Crystal	Symmetry	experiment	Theory	Compression modulus [GPa]
wurtzite GaP	P63mc	GaP (zincblende, F-43m): bulk modulus = 91 GPa	PET-MAD-S 1.6 (machine-learned potential)	79